Simulation summary

When ScInGaAl$_3$P$_6$ in P3 is calculated with r2SCAN+D3(BJ)-ATM, the static dielectric constant is 10.9.
We ran GGA-PBEsol on K2LiIrBr6 in P-3m1 and found that its static dielectric constant is 10.4.
We ran GGA-PBEsol on SrPdO$_3$ (strontium palladium oxide) in P6$_3$22 and found that its static dielectric constant is 11.0.
When Ca$_4$SSe$_3$ in Cmmm is calculated with r²SCAN, the static dielectric constant is 11.2.
When Cs$_2$Rb$_2$BeAsP in R3m (+2.25% (0001) biaxial strain, out-of-plane dimension fixed) is calculated with GGA-PBEsol (remark: doubtful), the static dielectric constant is 9.7.
We ran GGA-PBEsol on BaCaGa$_4$O$_8$ (barium calcium gallium oxide) in Imm2 (at 5 GPa) and found that its static dielectric constant is 11.0.
When La4Lu2O9 in P3m1 is calculated with GGA-PBEsol, the static dielectric constant is 23.3.
We ran SG4 on Sc$_2$PbSnO$_6$ (scandium lead tin oxide) in R3 and found that its static dielectric constant is 23.0.
When Cd$_3$MgS$_2$Se$_2$ in P3m1 is calculated with GGA-PBEsol (remark: doubtful), the static dielectric constant is 9.2.
We ran r²SCAN on Cs2SeI4 in I4/mmm (-3% biaxial strain in the (001) plane) and found that its static dielectric constant is 7.0.
When InAl$_5$As$_3$P$_3$ in P3m1 is calculated with GGA-PBEsol (remark: doubtful), the static dielectric constant is 11.7.
When Mg$_2$Cd$_3$S$_5$ (magnesium cadmium sulfide) in R-3m (biaxial ε$_∥$ = +1%, (10-10) plane) is calculated with GGA-PBEsol (remark: doubtful), the static dielectric constant is 25.1.
We ran r²SCAN on Ba$_2$BiTaO$_6$ (barium bismuth tantalum oxide) in R-3 (at 10 GPa) and found that its static dielectric constant is 47.9.
We ran r2SCAN+D3(BJ) on LaScO$_3$ (lanthanum scandium oxide) in P-6m2 and found that its static dielectric constant is 15.8. Experiment gives LaScO3 (Pnma) a static permittivity of 30 (298 K).
We ran GGA-PBEsol on Sr$_4$BaS$_5$ (strontium barium sulfide) in I4/mmm and found that its static dielectric constant is 12.6.
When SiO$_2$ in I-42d (ε_[110] = +2%, uniaxial) is calculated with r2SCAN+D3(BJ), the static dielectric constant is 3.8. When unstrained SiO2 (amorphous, vitreous silica) is measured, the static permittivity is 4.